DFT results

According to r²SCAN, the 96 O atoms in low-density amorphous InGaZnO4 (5.24 g/cm³) (defect-free, quenched sample 3) (remark: not checked against measurements; a learned potential made the glass) has a mean initial-state 1s binding energy of the 12 O atoms bound to 2 Ga and 1 Zn minus that of all O atoms of 0.11 eV, a mean initial-state 1s binding energy of the 4 O atoms bound to 1 Ga and 2 Zn minus that of all O atoms of -0.12 eV, a mean initial-state 1s binding energy of the 8 O atoms bound to 2 In and 1 Ga minus that of all O atoms of -0.07 eV, an avg. O 1s ΔBE vs. overall mean (initial state, 5 sites bonded to 2 In + 1 Ga + 1 Zn) of 0.31 eV, a mean initial-state 1s binding energy of the 7 O atoms bound to 2 In and 1 Zn minus that of all O atoms of -0.50 eV and a mean initial-state 1s binding energy of the 6 O atoms bound to 2 In and 2 Zn minus that of all O atoms of 0.22 eV.